First-principles data

According to GGA-PBE, ScInGaN₃ [Cm, monoclinic] has a calculated E_gap of 1.53 eV. According to PW91, Ti2AgCu [P4mm] has a density of states within about 0.4 eV of the Fermi energy of 0.645 states/eV per atom. At the HSE03 level, half-Heusler ZrNiGe shows a calculated E_gap of 0.72 eV. According to PBE+D3(BJ), a sheet of HfTe₂ has a formation enthalpy of -0.68 eV per atom.